Simulation summary

A surface Al atom (bonded to 3 O, and to N of the adsorbate; 0.1 Å below the adsorbate-free surface's top heavy atom) beside intact adsorbed SiMe3(NMe2) on clean amorphous Al2O3 surface (adsorbed at an areal density of 0.90/nm²) was studied in r2SCAN ΔSCF on r2SCAN+rVV10 geometries (remark: its lab check passed, but had no case like this; one small patch, and a learned potential made the glass; its calibration, in a metal, may not carry over; at best metastable, as a reacted form is lower), where its Al 2p3/2 BE (vs. E_vac of the adsorbate-free surface, one-point calibration to experiment) equals 79.01 eV.